PBEsol run on monoclinic GeN8Si4Sn in No. 6 finished: formation energy referenced to the Pm phases of SnSi2N4 and GeSi2N4 = 12.59 meV/atom